Simulation summary

CH$_{3}$CCC(CH$_{3}$)O on Co/Si-terminated CoSi$_{2}$(110); detailed balance with unit sticking on RPBE//rev-vdW-DF2 (remark: the same calculation in rev-vdW-DF2 missed its lab check on binding energies); log₁₀ of the desorption rate coefficient in s⁻¹ at 200 °C 1.9; log₁₀ of the desorption rate coefficient in s⁻¹ at 300 °C 5.0; log₁₀ of the desorption rate coefficient in s⁻¹ at 400 °C 7.2
SiI$_{2}$ adsorbed on the Si-terminated C54 TiSi$_{2}$(111) surface; detailed balance with unit sticking on optB88-vdW//rev-vdW-DF2 (remark: the same calculation in rev-vdW-DF2 missed its lab check on binding energies; some starts fell apart, so it may be short-lived); log₁₀ of the desorption rate coefficient in s⁻¹ at 200 °C -4.9; log₁₀ of the desorption rate coefficient in s⁻¹ at 300 °C -1.1; log₁₀ of the desorption rate coefficient in s⁻¹ at 400 °C 1.6